Task: estimate the MACE-MPA-0 (machine-learned potential) result for HfZrGe2O8 (C2/m) (+1% uniaxial strain along [010]).
Answer: energy relative to the unstrained cell 0.985 meV/atom and uniaxial stress, positive in tension 2.753 GPa

Task: estimate the MACE-MPA-0 (machine-learned potential) result for Fe$_{3}$Ni$_{5}$Zn$_{2}$ (P4/mmm, No. 123) (shear strain of +6.75% between the [100] and [001] directions).
Answer: energy relative to the unstrained cell 18.20 meV/atom and shear stress 7.320 GPa

Task: estimate the MACE-MPA-0 (machine-learned potential) result for wurtzite CdS (+2% (0001) biaxial strain).
Answer: energy relative to the unstrained cell 5.565 meV/atom and mean in-plane stress, positive in tension 1.658 GPa

Task: estimate the PET-OMat-S (machine-learned potential) result for In$_{4}$NP$_{2}$Sb (P$\bar{4}$m2, No. 115) (shear strain of +6.75% between the [001] and [100] directions).
Answer: energy relative to the unstrained cell 10.89 meV/atom and shear stress 2.065 GPa